DFT results

VSe2H (R3m) | r2SCAN+D3(BJ) | lattice constant a 3.238 Å | lattice constant c 19.70 Å | density 5.847 g/cm³ | mean distance to the nearest neighbour 2.189 Å | mean spacing of the layers 6.565 Å
rhombohedral BiLuO2(11-20) (R-3m, No. 166), 6.8-Å-thick slab | r²SCAN | ionization potential 2.8 eV
triclinic MoMgSr2O6, phosphorus on the oxygen site (P_O) (site 1 of 3), site fraction 1/18 | GGA-PBEsol | lattice constant a 5.665 Å | lattice constant b 5.676 Å | lattice constant c 5.586 Å | mean distance from the doped site to its 2 nearest neighbours 2.362 Å | change in volume per atom 5.770 %
CaTi2N3 (Immm), (010) surface, 4.1 Å film | PBEsol+DMFT | largest lasting moment of a d shell in the paramagnet 0.206 μB | largest instantaneous moment of a d shell 1.382 μB | mass enhancement of the quasiparticles 1.302